ScGaN2 (P3m1) / GW (G₀W₀@PBE) / computed minimum vertical band gap: 2.840 eV
perovskite KMgF3 (Pm-3m) / DFT-LDA / computed minimum vertical band gap: 7.723 eV
LaYAl2O6 (I-42m) / DFT (PBE) / computed minimum vertical band gap: 3.715 eV
HfTiN2F2 (#115) / HSE06 hybrid DFT / computed minimum vertical band gap: 3.866 eV